First-principles data

LiNbVO₃ (P6₃mc) / r2SCAN meta-GGA / highest magnetic moment on any atom 1.95 μB / saturation magnetic polarisation Js 0.00 T / energy gain of the FM state over the most stable alternative spin configuration -239 meV per magnetic atom